Simulation summary

AcRh2Sn (Cmcm) by DFT-r2SCAN -> mean atomic volume 23.0 Å^3/atom
K6Pt2(HSO3)(HSeO3)(SO3)2Cl4 (P1) by DFT-r2SCAN -> total magnetic moment per atom 0.00 μB/atom